- am-HfO₂ with a surface F concentration of 6.7 at./nm², surface Hf atom (bonded to 5 O and F, and to Br of the adsorbate; 3.2 Å below the adsorbate-free surface's top heavy atom) beside reacted HBr (split into Br (on Hf) and H (on O)), adsorbed at a surface density of 0.84 × 10¹⁴ per cm²: r2SCAN on r2SCAN+rVV10 geometries (remark: one small patch, and a learned potential made the glass; the surface is metastable, as it has a lower form; other products may be lower) Bader charge of Hf (ground state) 2.62 e, Bader charge of Hf (with the core hole, counting its charge) 2.71 e